We ran AM05 on ordered Ga0.25Al0.75N (space group C2/m) and found that its hole eff. mass (directional harmonic avg.) is 0.650 m0. We ran PBEsol on the Sc-V-Mo compound ScVMo2 (space group P2/m) and found that its lowest q = 0 optical phonon frequency ν_opt (minus sign if imaginary) is 125.5 cm^-1.